First-principles data

LiN$_2$YZn (P3m1, No. 156), element: Zn by r2SCAN, harmonic => RMS displacement of Zn along one axis at 298 K (r2SCAN) 0.077 Å